Calculated properties

formula	symmetry	theory	density [g/cm³]	energy above competing phases [meV/atom]	states at Fermi level [per eV per atom]
Tb3ZrS6	Pnnm, #58	r2SCAN	5.97	18	0.25